Computed values

## normal spinel magnesium aluminum oxide, Nb on the Mg site, in the growth that favours it most, with chemical potentials relative to the elements of -0.27 eV for Nb and -2.07 eV for Mg
r2SCAN with HSE06 band edges results
remark: an unsure finite-size correction; not checked against measurements
formation energy at the VBM for charge state +3: -8.71 eV

## orthorhombic silicon carbodiimide nitride (space group #41), W interstitial defect, with the pure elements as reservoirs
HSE06 results
remark: a lower state may be missing; a hybrid suits this metal reservoir poorly; not checked against measurements
formation energy at the VBM for charge state -1: 7.40 eV
formation energy at the VBM for charge state -3: 17.53 eV

## cubic ordered Mg0.125Zn0.875Se (space group #216), Cr on the Mg site, an ordered alloy, in the growth that favours it most, with chemical potentials relative to the elements of 0 eV for Cr and -1.47 eV for Mg
r2SCAN with HSE06 band edges results
remark: not checked against measurements
formation energy at the VBM for charge state +2: -0.35 eV
formation energy at the VBM for charge state +1: -0.16 eV
formation energy at the VBM for charge state 0: 0.78 eV
formation energy at the VBM for charge state -1: 2.97 eV
formation energy with the Fermi level at midgap: 0.78 eV

## cubic ordered Ga0.875Al0.125As (space group #216), H interstitial defect, an ordered alloy, in the growth that favours it most, with chemical potentials relative to the elements of -0.71 eV for H
r2SCAN with HSE06 band edges results
remark: a lower state may be missing; not checked against measurements
formation energy at the VBM for charge state +1: 1.38 eV
formation energy at the VBM for charge state 0: 2.73 eV
formation energy at the VBM for charge state -1: 2.98 eV
formation energy with the Fermi level at midgap: 2.12 eV

## rhombohedral Bi2Te3 (space group R-3m), Ge on Te's site, on the 6c site with 3 Bi + 2 Te neighbours at a mean 3.36 Å, in the growth that favours it most, with chemical potentials relative to the elements of 0 eV for Ge and -0.45 eV for Te
r2SCAN+rVV10 with HSE06 band edges results
remark: not checked against measurements
formation energy at the VBM for charge state -2: 2.28 eV
formation energy with the Fermi level at midgap: 1.44 eV

## zircon-type ZrSiO4, Mo on the Zr site, with the pure elements as reservoirs
HSE06 results
remark: a hybrid suits this metal reservoir poorly; not checked against measurements
formation energy at the VBM for charge state -2: 17.08 eV

## Al4Sb3As (space group P-43m), Ni on Al's site, an ordered alloy, in the growth that favours it most, with chemical potentials relative to the elements of -0.86 eV for Ni and -0.48 eV for Al
r2SCAN+rVV10 with HSE06 band edges results
remark: not checked against measurements
formation energy at the VBM for charge state 0: 2.47 eV
formation energy at the VBM for charge state -1: 2.83 eV
formation energy at the VBM for charge state -2: 4.31 eV
formation energy at the VBM for charge state -3: 6.42 eV
formation energy with the Fermi level at midgap: 2.12 eV

## triclinic ordered GeSe0.75S0.25 (space group #2), Na on the Ge site, an ordered alloy, on the 2i site with 1 S + 2 Se neighbours at a mean 2.53 Å, in the growth that favours it most, with chemical potentials relative to the elements of -2.17 eV for Na and 0 eV for Ge
r2SCAN+rVV10 with HSE06 band edges + a hydrogenic model with r2SCAN's band mass results
remark: not checked against measurements
formation energy at the VBM for charge state 0: 1.02 eV

## tetragonal BaTiO3 (space group P4mm), vanadium (V, which isn't a vacancy) on Ba's site, in the growth that favours it most, with chemical potentials relative to the elements of -0.06 eV for V and -2.11 eV for Ba
r2SCAN with HSE06 band edges results
remark: the perfect host is probably unstable at 0 K; not checked against measurements
formation energy at the VBM for charge state +3: -5.51 eV
formation energy at the VBM for charge state +2: -3.47 eV
formation energy at the VBM for charge state +1: -1.66 eV
formation energy at the VBM for charge state 0: 1.47 eV
formation energy with the Fermi level at midgap: -0.55 eV

## zinc-blende gallium(III) antimonide, Nb on the Ga site, in the growth that favours it most, with chemical potentials relative to the elements of -0.71 eV for Nb and -0.26 eV for Ga
r2SCAN+rVV10 with HSE06 band edges results
remark: an unsure finite-size correction; not converged with the cell's size; not checked against measurements
formation energy at the VBM for charge state +1: 2.67 eV

## cubic ordered Ga0.75Al0.25P (space group #215), vanadium on the Al site, an ordered alloy, in the growth that favours it most, with chemical potentials relative to the elements of -1.72 eV for V and -1.37 eV for Al
r2SCAN with HSE06 band edges results
remark: the defect may not keep this charge in a larger cell; not checked against measurements
formation energy at the VBM for charge state +2: 1.55 eV

## rhombohedral bismuth triselenide (space group #166), Cr interstitial defect, in the growth that favours it most, with chemical potentials relative to the elements of -1.02 eV for Cr
r2SCAN+rVV10 with HSE06 band edges results
remark: a lower state may be missing; not checked against measurements
formation energy at the VBM for charge state +4: 0.22 eV
formation energy at the VBM for charge state +3: -0.58 eV
formation energy at the VBM for charge state +2: -0.20 eV
formation energy at the VBM for charge state +1: 0.56 eV
formation energy with the Fermi level at midgap: 0.61 eV

## tetragonal ordered AlSb0.5As0.5 (space group #115), Li on the Al site, an ordered alloy, in the growth that favours it most, with chemical potentials relative to the elements of -1.01 eV for Li and -0.48 eV for Al
r2SCAN+rVV10 with HSE06 band edges results
remark: not checked against measurements
formation energy at the VBM for charge state -1: 2.21 eV
formation energy at the VBM for charge state -2: 3.04 eV
formation energy with the Fermi level at midgap: 1.54 eV

## monoclinic arsenic(III) selenide (space group #14), O interstitial defect, in the growth that favours it most, with chemical potentials relative to the elements of -1.94 eV for O
r2SCAN+rVV10 with HSE06 band edges results
remark: a lower state may be missing; not checked against measurements
formation energy at the VBM for charge state +1: 1.36 eV

## triclinic ordered GeSe0.25S0.75 (space group #2), Br on the Se site, an ordered alloy, in the growth that favours it most, with chemical potentials relative to the elements of -1.08 eV for Br and -0.48 eV for Se
r2SCAN+rVV10 with HSE06 band edges results
remark: not checked against measurements
formation energy at the VBM for charge state +1: 0.22 eV
formation energy at the VBM for charge state 0: 1.80 eV
formation energy with the Fermi level at midgap: 1.03 eV

## 2H-molybdenum(IV) selenide, Cd on the Mo site, in the growth that favours it most, with chemical potentials relative to the elements of -1.45 eV for Cd and -2.27 eV for Mo
r2SCAN+rVV10 with HSE06 band edges results
remark: the defect may not keep this charge in a larger cell; not checked against measurements
formation energy at the VBM for charge state +2: 4.48 eV

## cubic ordered Mg0.25Zn0.75Se (space group #215), Te on the Se site, an ordered alloy, in the growth that favours it most, with chemical potentials relative to the elements of 0 eV for Te and -0.56 eV for Se
r2SCAN with HSE06 band edges results
remark: not checked against measurements
formation energy at the VBM for charge state +2: 0.51 eV
formation energy at the VBM for charge state 0: 0.22 eV

## monoclinic Al7BN8 (space group #8), K interstitial defect, an ordered alloy, in the growth that favours it most, with chemical potentials relative to the elements of 0 eV for K
r2SCAN with HSE06 band edges results
remark: a lower state may be missing; the guest may have taken a host atom's site; not checked against measurements
formation energy at the VBM for charge state 0: 6.55 eV

## zinc-blende ZnS (space group #216), Pd interstitial defect, in the growth that favours it most, with chemical potentials relative to the elements of -0.14 eV for Pd
r2SCAN with HSE06 band edges results
remark: a lower state may be missing; not checked against measurements
formation energy at the VBM for charge state +2: 0.90 eV
formation energy at the VBM for charge state +1: 1.14 eV
formation energy at the VBM for charge state 0: 2.07 eV
formation energy with the Fermi level at midgap: 2.07 eV

## yttrium aluminum garnet (Y3Al5O12), Cr on the Al site, on the 16a site with 6 O neighbours at a mean 1.92 Å, in the growth that favours it most, with chemical potentials relative to the elements of 0 eV for Cr and -2.17 eV for Al
r2SCAN with HSE06 band edges results
remark: not checked against measurements
formation energy at the VBM for charge state +2: -2.93 eV
formation energy at the VBM for charge state +1: -2.02 eV
formation energy at the VBM for charge state 0: 0.03 eV
formation energy at the VBM for charge state -1: 6.12 eV
formation energy with the Fermi level at midgap: 0.03 eV

## orthorhombic ordered Mg0.5Zn0.5O (space group #26), W on the Mg site, an ordered alloy, in the growth that favours it most, with chemical potentials relative to the elements of -0.14 eV for W and -2.66 eV for Mg
r2SCAN with HSE06 band edges results
remark: the host itself is unstable; the chemical potentials are unsure; an unsure finite-size correction; not checked against measurements
formation energy at the VBM for charge state +4: -6.25 eV
formation energy at the VBM for charge state +3: -4.97 eV

## InAl3P4 (space group P-43m), Bi on In's site, an ordered alloy, in the growth that favours it most, with chemical potentials relative to the elements of 0 eV for Bi and -0.76 eV for In
r2SCAN with HSE06 band edges results
remark: not checked against measurements
formation energy at the VBM for charge state +2: -0.24 eV
formation energy at the VBM for charge state +1: 0.41 eV
formation energy at the VBM for charge state 0: 1.68 eV
formation energy at the VBM for charge state -1: 4.30 eV
formation energy at the VBM for charge state -2: 6.97 eV
formation energy with the Fermi level at midgap: 1.61 eV

## fluorite cerium(IV) oxide, K on the Ce site, in the growth that favours it most, with chemical potentials relative to the elements of -1.8 eV for K and -8.97 eV for Ce
r2SCAN with HSE06 band edges results
remark: not checked against measurements
formation energy at the VBM for charge state +1: 3.83 eV
formation energy at the VBM for charge state 0: 4.97 eV
formation energy at the VBM for charge state -1: 6.01 eV
formation energy at the VBM for charge state -3: 8.36 eV
formation energy with the Fermi level at midgap: 2.92 eV

## tetragonal ordered Ga0.5Al0.5Sb (space group #115), Cl on the Sb site, an ordered alloy, in the growth that favours it most, with chemical potentials relative to the elements of -2.45 eV for Cl and -0.41 eV for Sb
r2SCAN+rVV10 with HSE06 band edges results
remark: the defect may not keep this charge in a larger cell; not checked against measurements
formation energy at the VBM for charge state -3: 6.68 eV

## cubic zinc telluride (space group #216), Br on the Te site, in the growth that favours it most, with chemical potentials relative to the elements of -1.52 eV for Br and -1.07 eV for Te
r2SCAN+rVV10 with HSE06 band edges results
remark: not checked against measurements
formation energy at the VBM for charge state +1: -0.34 eV
formation energy at the VBM for charge state 0: 1.95 eV
formation energy at the VBM for charge state -1: 3.37 eV
formation energy with the Fermi level at midgap: 0.82 eV

## cubic ordered ZnSe0.25S0.75 (space group #215), Nb on the Zn site, an ordered alloy, in the growth that favours it most, with chemical potentials relative to the elements of -0.54 eV for Nb and -0.09 eV for Zn
r2SCAN with HSE06 band edges results
remark: not checked against measurements
formation energy at the VBM for charge state +2: -0.41 eV
formation energy at the VBM for charge state +1: 0.34 eV
formation energy at the VBM for charge state 0: 2.87 eV
formation energy at the VBM for charge state -1: 5.91 eV
formation energy at the VBM for charge state -2: 9.20 eV
formation energy with the Fermi level at midgap: 1.86 eV

## cubic ordered Ga0.25Al0.75P (space group #215), Li on the Ga site, an ordered alloy, in the growth that favours it most, with chemical potentials relative to the elements of -1.19 eV for Li and -0.94 eV for Ga
r2SCAN with HSE06 band edges results
remark: not checked against measurements
formation energy at the VBM for charge state +3: 2.88 eV
formation energy at the VBM for charge state +2: 3.19 eV
formation energy at the VBM for charge state -2: 4.22 eV
formation energy with the Fermi level at midgap: 1.91 eV

## monoclinic ordered Ga0.125Al0.875N (space group #8), Pd interstitial defect, an ordered alloy, in the growth that favours it most, with chemical potentials relative to the elements of -1.05 eV for Pd
r2SCAN with HSE06 band edges results
remark: a lower state may be missing; not converged with the cell's size; not checked against measurements
formation energy at the VBM for charge state 0: 8.13 eV
formation energy with the Fermi level at midgap: 8.13 eV

## cubic cadmium(II) telluride, Ru interstitial defect, in the growth that favours it most, with chemical potentials relative to the elements of 0 eV for Ru
r2SCAN+rVV10 with HSE06 band edges results
remark: a lower state may be missing; an unsure finite-size correction; not checked against measurements
formation energy at the VBM for charge state +4: 2.88 eV

## galena (PbS) (space group Fm-3m), H on S's site, in the growth that favours it most, with chemical potentials relative to the elements of -0.71 eV for H and -1.34 eV for S
r2SCAN+rVV10 with HSE06 band edges + a hydrogenic model with r2SCAN's band mass results
remark: not checked against measurements
formation energy at the VBM for charge state 0: 2.11 eV

## cubic ordered Mg0.75Cd0.25Te (space group #215), Sb on the Te site, an ordered alloy, in the growth that favours it most, with chemical potentials relative to the elements of 0 eV for Sb and -0.87 eV for Te
r2SCAN+rVV10 with HSE06 band edges results
remark: not checked against measurements
formation energy at the VBM for charge state +3: 0.97 eV
formation energy at the VBM for charge state +2: 0.99 eV
formation energy at the VBM for charge state +1: 1.19 eV
formation energy at the VBM for charge state 0: 1.55 eV
formation energy at the VBM for charge state -1: 2.54 eV
formation energy with the Fermi level at midgap: 1.16 eV

## rhombohedral ordered PbZr0.5Ti0.5O3 (space group #160), Cl on the O site, on the 9b site with 1 Ti + 1 Zr neighbours at a mean 2.05 Å, with the pure elements as reservoirs
HSE06 results
remark: not checked against measurements
formation energy at the VBM for charge state +1: 0.05 eV